Compound  Symmetry  Case  Method  Remark  Magnetic moment [μB per atom]
inverse trirutile Cr2WO6  P42/mnm, no. 136  -  PBEsol  not the ground state  0.67
GdPtP  -  thin film exposing the (11-20) face, ≈10-Å-thick layer  r2SCAN  -  2.37